DFT results

formula, space group, case, method, result
monoclinic BiSbTe3, P21/m, conduction electrons, HSE06+SOC, 900 K Seebeck coefficient when doped to 1e+18 carriers per cubic centimeter -42 μV/K; 900 K Seebeck coefficient when doped to 1e+19 carriers per cubic centimeter -82 μV/K; 900 K Seebeck coefficient when doped to 1e+20 carriers per cubic centimeter -178 μV/K; 900 K Seebeck coefficient when doped to 1e+21 carriers per cubic centimeter -52 μV/K
alpha-LiErO2, -, positive charge carriers (holes), DFT-HSE06, 600 K Seebeck coefficient when doped to 1e+18 carriers per cubic centimeter 806 μV/K; 600 K Seebeck coefficient when doped to 1e+19 carriers per cubic centimeter 608 μV/K; 600 K Seebeck coefficient when doped to 1e+20 carriers per cubic centimeter 409 μV/K; 600 K Seebeck coefficient when doped to 1e+21 carriers per cubic centimeter 212 μV/K